Simulation summary

When Li2S (Fm-3m) is measured, the bulk modulus is 52 GPa. Calculations on antifluorite Li2S (space group Fm-3m) with LDA yield a bulk modulus K of 46 GPa.
Calculations on monoclinic Li2LaBiSe4 (space group P2/m, #10) with PBEsol yield a bulk modulus K of 41 GPa.
Calculations on cubic Sc6TaVO2 (space group Fm-3m, #225) with PBEsol yield a bulk modulus K of 108 GPa.
With vdW-DF2, we obtain for rhombohedral IrAlF6 (space group R-3, #148) a bulk modulus K of 54 GPa.
Calculations on rhombohedral MgHg3SeTe3 (space group R3m, #160) with PBEsol yield a bulk modulus K of 39 GPa.
Calculations on La4N3 (space group Pm-3m) with HSE06 yield a bulk modulus K of 107 GPa.
With PBEsol, we obtain for monoclinic Pt2CuAl5 (space group Pm, #6) a bulk modulus K of 132 GPa.
Calculations on KIrS2 (space group P-3m1) with PET-MAD-S 1.6 (machine-learned potential) yield a bulk modulus K of 69 GPa.